First-principles data

DFT-HSE06 run on BaLaO2Cl [P4mm] finished: computed band gap E_g = 4.6 eV
r²SCAN+rVV10 shifted to the HSE06 gap run on Ca3SnSe4 [Cmmm] finished: n_∞ = 2.63, optical dielectric constant = 6.91, real part of the complex refractive index at 589 nm = 2.88, birefringence Δn at long wavelengths = 0.019, Δn(589 nm) = 0.049, direct-transition absorption onset at α = 1 × 10⁴ cm⁻¹ = 2.52 eV
DFT-r2SCAN run on CaPdCuSi2 [I-4m2] finished: V_zz at the Si nucleus = 0.97 ×10²¹ V/m², EFG asymmetry parameter η at the Si site = 0.18
DFT-r2SCAN run on BaCa5Ag6 [Cmmm] finished: real dielectric function ε_1(633 nm) = -2.2, ε_2 at 633 nm = 9.4
r²SCAN+rVV10 shifted to the HSE06 gap run on FrGd2CuS4 [Cmcm] finished: n_∞ = 2.43, optical dielectric constant = 5.90, real part of the complex refractive index at 589 nm = 2.61, birefringence Δn at long wavelengths = 0.129, Δn(589 nm) = 0.210, direct-transition absorption onset at α = 1 × 10⁴ cm⁻¹ = 2.72 eV
DFT-HSE06 run on CoAuF5 [C2/c] finished: maximum absolute site-projected moment within Co spheres = 2.61 μ_B
r²SCAN+rVV10 run on CsNaCeBr6 [P-31c] finished: energy above the convex hull = 52 meV per atom, cohesive energy per atom = 3.51 eV per atom, crystal density = 3.50 g cm⁻³
DFT-r2SCAN run on LaSb5O12 [R-3m] finished: V_zz at the La nucleus = 0.40 ×10²¹ V/m², EFG asymmetry parameter η at the La site = 0.00, absolute value of the nuclear quadrupole coupling constant of lanthanum = 1.97 MHz, highest nuclear quadrupole resonance frequency of lanthanum = 0.422 MHz